cubic GaAs, interstitial As (As_i), charge 0, spin 1/2, about Cs symmetry, nucleus: As with 4 Ga at 2.44 to 2.48 Å, 3.24 Å from the atom with the most spin, mean of 2 alike | HSE06 (remark: the isotropic part lacks core polarization; in a test radical the isotropic part was over 25% off the all-electron value) | smallest-magnitude principal value of the ⁷⁵As hyperfine tensor: 122 MHz | ⁷⁵As principal hyperfine coupling constant of intermediate magnitude: 123 MHz | arsenic-75 hyperfine tensor eigenvalue with the largest absolute value: 155 MHz